Q: What does r²SCAN give for Os3Ir2Cu3 [P-6m2]?
A: The E_f is 0.04 eV/atom.

Q: What does r²SCAN give for Ac₂CuO₄ [I4/mmm, tetragonal]?
A: The E_f is -2.84 eV/atom.

Q: What does r²SCAN+U give for NiO₁₀U₃ [P1̄, triclinic]?
A: The E_f is -3.07 eV/atom.

Q: What does GGA-PBE give for Cs₆PdRbTe₂ [C2, monoclinic]?
A: The E_f is -0.58 eV/atom.

Q: What does r²SCAN+U give for FeCl2F [Fddd]?
A: The E_f is -1.53 eV/atom.

Q: What does r²SCAN+rVV10 give for Mn₃Rh₃S₈ [R3̄m, rhombohedral]?
A: The E_f is -0.81 eV/atom.

Q: What does GGA-PBE give for CaHf2SnO6 [R-3]?
A: The E_f is -2.92 eV/atom.

Q: What does GGA-PBE give for Co₂FeMnP₂ [P2₁/m, monoclinic]?
A: The E_f is -0.59 eV/atom.

Task: estimate the r²SCAN result for Pt₃SiTh₂ [P4/nmm, tetragonal] (ISPIN = 1).
Answer: E_f -1.09 eV/atom

Task: estimate the r²SCAN result for IrNaP [P4/nmm, tetragonal].
Answer: E_f -0.58 eV/atom

Task: estimate the r²SCAN result for TlYI4 [P-1].
Answer: E_f -1.32 eV/atom

Q: What does r²SCAN+rVV10 give for O3-potassium chromium disulfide?
A: The E_f is -1.28 eV/atom.

Q: What does r²SCAN give for ordered Na₁.₅Li₀.₅O [P4₂/mnm, tetragonal]?
A: The E_f is -1.40 eV/atom.

Task: estimate the r²SCANh result for SrAc2SeF6 [P-3m1].
Answer: E_f -4.18 eV/atom

Task: estimate the GGA-PBEsol result for antiperovskite Co3SnC [Pm-3m].
Answer: E_f -0.06 eV/atom

Q: What does r²SCAN give for ordered Ti₂Ge₀.₅Si₀.₅C [P6̄m2, hexagonal]?
A: The E_f is -0.87 eV/atom.